{"compound": "dissociative electron attachment to gas-phase CHFBr yielding F⁻ and CHBr", "method": "B2GP-PLYP-D3(BJ)//ωB97X-D3(BJ)", "remark": "not checked against measurements; a ground state's spin is unsure", "reaction threshold energy from thermochemistry at 0 K [eV]": 1.51}
{"compound": "the gas-phase dissociative electron attachment e⁻ + ZrEt4 → ZrEt3⁻ + C2H5", "method": "ωB97M-V//ωB97X-D3(BJ)", "remark": "not checked against measurements", "reaction threshold energy from thermochemistry at 0 K [eV]": 2.53}
{"compound": "gas-phase electron-impact dissociative ionization InH₃(OH₂) + e⁻ → H⁺ + InH₂(OH₂) + 2e⁻", "method": "ωB97M-V//ωB97X-D3(BJ)", "remark": "not checked against measurements", "reaction threshold energy from thermochemistry at 0 K [eV]": 16.59}
{"compound": "CF₂ClCF₂⁺ formation from gas-phase C₂F₅Cl (e⁻ + C₂F₅Cl → CF₂ClCF₂⁺ + F + 2e⁻)", "system": "parent molecule: chloropentafluoroethane", "method": "B2GP-PLYP-D3(BJ)//ωB97X-D3(BJ)", "remark": "this method's mean absolute error is over its lab check's limit", "reaction threshold energy from thermochemistry at 0 K [eV]": 14.15}
{"compound": "ionizing electron–Si(CF₃)Cl₂ collision producing SiCl₂ + CF₃⁺ + 2e in the gas phase", "method": "ωB97M-V//ωB97X-D3(BJ)", "remark": "not checked against measurements", "reaction threshold energy from thermochemistry at 0 K [eV]": 10.53}
{"compound": "the gas-phase ion-pair formation e⁻ + MoCpCl(CO)3 → MoCpCl(CO)2⁻ + CO⁺ + e⁻", "method": "PBE0-D3(BJ)//ωB97X-D3(BJ)", "remark": "not checked against measurements", "reaction threshold energy from thermochemistry at 0 K [eV]": 13.16}
{"compound": "gas-phase electron-impact dissociative ionization CrF₄ + e⁻ → F⁺ + CrF₃ + 2e⁻", "method": "CCSD(T)//ωB97X-D3(BJ)", "remark": "not checked against measurements; some of this molecule's thresholds have a large triples correction", "reaction threshold energy from thermochemistry at 0 K [eV]": 21.12}
{"compound": "gas-phase electron-impact dissociative ionization Nb(SiH₃)F₄ + e⁻ → F⁺ + Nb(SiH₃)F₃ + 2e⁻", "method": "B2GP-PLYP-D3(BJ)//ωB97X-D3(BJ)", "remark": "not checked against measurements", "reaction threshold energy from thermochemistry at 0 K [eV]": 22.63}
{"compound": "the gas-phase dissociative electron attachment e⁻ + SbH2(NMe2) → SbH2⁻ + NMe2", "method": "ωB97M-V//ωB97X-D3(BJ)", "remark": "not checked against measurements", "reaction threshold energy from thermochemistry at 0 K [eV]": 0.69}
{"compound": "the gas-phase ion-pair formation e⁻ + SnH3Me → SnH2Me⁺ + H⁻ + e⁻", "method": "r2SCAN-D4//ωB97X-D3(BJ)", "remark": "not checked against measurements", "reaction threshold energy from thermochemistry at 0 K [eV]": 9.66}
{"compound": "the gas-phase dissociative electron attachment e⁻ + AcOtBu → (CH3)3COC(O)CH2⁻ + H", "system": "parent molecule: tert-butyl acetate", "method": "ωB97M-V//ωB97X-D3(BJ)", "remark": "not checked against measurements", "reaction threshold energy from thermochemistry at 0 K [eV]": 2.52}
{"compound": "the gas-phase dissociative electron attachment e⁻ + SnS2 → SnS + S⁻", "method": "ωB97M-V//ωB97X-D3(BJ)", "remark": "not checked against measurements", "reaction threshold energy from thermochemistry at 0 K [eV]": 0.22}
{"compound": "dissociative electron attachment to gas-phase SnH₃Br yielding H⁻ and SnH₂Br", "method": "ωB97M-V//ωB97X-D3(BJ)", "remark": "not checked against measurements", "reaction threshold energy from thermochemistry at 0 K [eV]": 2.36}
{"compound": "gas-phase dissociative ionization e⁻ + TeHEt → TeH + C2H5⁺ + 2 e⁻", "method": "CCSD(T)//ωB97X-D3(BJ)", "remark": "not checked against measurements", "reaction threshold energy from thermochemistry at 0 K [eV]": 10.21}
{"compound": "gas-phase dissociative electron attachment e⁻ + Hf(vinyl)Cl3 → HfCl3 + C2H3⁻", "method": "CCSD(T)//ωB97X-D3(BJ)", "remark": "not checked against measurements", "reaction threshold energy from thermochemistry at 0 K [eV]": 3.04}
{"compound": "gas-phase dissociative electron attachment e⁻ + Si(nPr)Cl2 → Si(nPr)Cl + Cl⁻", "method": "r2SCAN-D4//ωB97X-D3(BJ)", "remark": "not checked against measurements", "reaction threshold energy from thermochemistry at 0 K [eV]": 0.15}
{"compound": "gas-phase dissociative electron attachment e⁻ + RhMe(CO)2 → RhMe(CO)⁻ + CO", "method": "CCSD(T)//ωB97X-D3(BJ)", "remark": "not checked against measurements", "reaction threshold energy from thermochemistry at 0 K [eV]": -0.01}
{"compound": "gas-phase ion-pair formation e⁻ + CoCp(CO) → Co(CO)⁺ + Cp⁻ + e⁻", "method": "PBE0-D3(BJ)//ωB97X-D3(BJ)", "remark": "not checked against measurements", "reaction threshold energy from thermochemistry at 0 K [eV]": 8.90}
{"compound": "ionizing electron–SnF₄(OH₂) collision producing SnF₄ + H₂O⁺ + 2e in the gas phase", "method": "r2SCAN-D4//ωB97X-D3(BJ)", "remark": "not checked against measurements", "reaction threshold energy from thermochemistry at 0 K [eV]": 13.12}
{"compound": "dissociative electron capture by Ru(OAc)₂ in the gas phase giving Ru(OAc) + OAc⁻", "method": "r2SCAN-D4//ωB97X-D3(BJ)", "remark": "not checked against measurements", "reaction threshold energy from thermochemistry at 0 K [eV]": 1.61}
{"compound": "dissociative electron attachment to gas-phase HfCl₃(OH) yielding Cl⁻ and HfCl₂(OH)", "method": "PBE0-D3(BJ)//ωB97X-D3(BJ)", "remark": "not checked against measurements", "reaction threshold energy from thermochemistry at 0 K [eV]": 1.70}
{"compound": "gas-phase electron-impact dissociative ionization CrCl₄ + e⁻ → Cl⁺ + CrCl₃ + 2e⁻", "method": "r2SCAN-D4//ωB97X-D3(BJ)", "remark": "not checked against measurements", "reaction threshold energy from thermochemistry at 0 K [eV]": 16.00}
{"compound": "gas-phase electron-impact dissociative ionization PHBr₂ + e⁻ → H⁺ + PBr₂ + 2e⁻", "method": "ωB97M-V//ωB97X-D3(BJ)", "remark": "not checked against measurements", "reaction threshold energy from thermochemistry at 0 K [eV]": 16.52}
{"compound": "gas-phase ion-pair formation e⁻ + InHEt2 → InEt2⁺ + H⁻ + e⁻", "method": "r2SCAN-D4//ωB97X-D3(BJ)", "remark": "not checked against measurements", "reaction threshold energy from thermochemistry at 0 K [eV]": 7.90}
{"compound": "gas-phase ion-pair formation e⁻ + Ca(allyl)2 → Ca(allyl)⁺ + allyl⁻ + e⁻", "method": "CCSD(T)//ωB97X-D3(BJ)", "remark": "not checked against measurements", "reaction threshold energy from thermochemistry at 0 K [eV]": 7.41}
{"compound": "the gas-phase dissociative ionization e⁻ + GeCl3(OtBu) → GeCl2(OtBu)⁺ + Cl + 2 e⁻", "method": "B2GP-PLYP-D3(BJ)//ωB97X-D3(BJ)", "remark": "not checked against measurements", "reaction threshold energy from thermochemistry at 0 K [eV]": 11.48}
{"compound": "BI⁺ formation from gas-phase BHI (e⁻ + BHI → BI⁺ + H + 2e⁻)", "method": "B2GP-PLYP-D3(BJ)//ωB97X-D3(BJ)", "remark": "not checked against measurements", "reaction threshold energy from thermochemistry at 0 K [eV]": 12.02}
{"compound": "gas-phase ion-pair formation e⁻ + TiF4(OMe2) → TiF4⁻ + Me2O⁺ + e⁻", "method": "B2GP-PLYP-D3(BJ)//ωB97X-D3(BJ)", "remark": "not checked against measurements", "reaction threshold energy from thermochemistry at 0 K [eV]": 8.87}
{"compound": "gas-phase negative ion formation via e⁻ + AsOI → AsI⁻ + O", "method": "ωB97M-V//ωB97X-D3(BJ)", "remark": "not checked against measurements", "reaction threshold energy from thermochemistry at 0 K [eV]": 3.38}
{"compound": "gas-phase electron-impact dissociative ionization CHClI₂ + e⁻ → I⁺ + CHClI + 2e⁻", "method": "ωB97M-V//ωB97X-D3(BJ)", "reaction threshold energy from thermochemistry at 0 K [eV]": 12.15}
{"compound": "the gas-phase ion-pair formation e⁻ + WCl2Br3 → WCl2Br2⁺ + Br⁻ + e⁻", "method": "r2SCAN-D4//ωB97X-D3(BJ)", "remark": "not checked against measurements", "reaction threshold energy from thermochemistry at 0 K [eV]": 6.71}
{"compound": "the gas-phase dissociative electron attachment e⁻ + LaMe2 → LaMe⁻ + CH3", "method": "CCSD(T)//ωB97X-D3(BJ)", "remark": "not checked against measurements", "reaction threshold energy from thermochemistry at 0 K [eV]": 1.74}